{"compound": "4H-silicon carbide", "system": "magnesium incorporated on the silicon sublattice complexed with a silicon antisite on the carbon site, charge-state-specific ground-state geometry", "method": "HSE06 hybrid DFT", "remark": "a charge isn't stable at this strain; not checked against measurements", "transition level above the valence band top at -2% biaxial strain in the (001) plane (+3/0) [eV]": 1.402}